First-principles data

wurtzite GaN [P6$_3$mc], beryllium–magnesium complex (Be$_{i}$–Mg$_{Ga}$), charge +1, atom: N with 1 Be at 1.66 Å, 3 Ga at 1.99 to 2.06 Å and 1 Mg at 2.11 Å, 1.7 Å from the defect | DFT (r2SCAN) | ground-state Bader charge of N -1.93 e | defect-induced change in the Bader charge on nitrogen -0.32 e